Simulation summary

CoIrTi<sub>2</sub> (space group R-3m) was studied in vdW-DF, where its net moment equals 0.00 μB per atom.
Within optB86b-vdW+SOC, Fe<sub>2</sub>SrSe<sub>6</sub> (space group P-31m) is found to have a net moment of 0.19 μB per atom.